Simulation summary

FeCu4S4 [I-42m], +3% uniaxial strain along [001]
functional: MACE-MPA-0 (machine-learned potential)
lowest zone-centre optic mode frequency (negative when imaginary): 85.43 cm-1

AlAsGaIn$_2$P$_3$ [Cm]
functional: PBEsol
lowest zone-centre optic mode frequency (negative when imaginary): 60.73 cm-1

BaAu2SnS2Se2 [C2]
functional: PBEsol
lowest zone-centre optic mode frequency (negative when imaginary): 34.06 cm-1

As$_2$Cu$_2$PbSr [P-3m1]
functional: PET-OMat-S (machine-learned potential)
lowest zone-centre optic mode frequency (negative when imaginary): 46.33 cm-1

In$_2$SeY$_2$ [R-3m]
functional: PET-OMat-S (machine-learned potential)
lowest zone-centre optic mode frequency (negative when imaginary): 101.9 cm-1

HfNbSn [I4mm]
functional: PET-OMat-S (machine-learned potential)
lowest zone-centre optic mode frequency (negative when imaginary): 140.0 cm-1

SeV$_3$ [Pm-3n]
functional: PET-OMat-S (machine-learned potential)
lowest zone-centre optic mode frequency (negative when imaginary): 144.7 cm-1

LuMg$_2$NbO$_6$ [R3]
functional: SevenNet-0 (machine-learned potential)
lowest zone-centre optic mode frequency (negative when imaginary): 143.6 cm-1

NaInSe2 [P-3m1]
functional: r2SCAN
lowest zone-centre optic mode frequency (negative when imaginary): 99.74 cm-1
average high-frequency dielectric constant: 6.533
n$_∞$ (orientational average): 2.556

xenon [P6$_3$/mmc], external pressure of 3 GPa
functional: sX-LDA
lowest zone-centre optic mode frequency (negative when imaginary): 40.93 cm-1

AuGaGdZn$_2$ [I-4m2]
functional: PBEsol
lowest zone-centre optic mode frequency (negative when imaginary): 56.24 cm-1

Ag4HF3 [Pm-3m]
functional: r2SCAN
lowest zone-centre optic mode frequency (negative when imaginary): -214.9 cm-1
optical birefringence (extraordinary minus ordinary): 0.000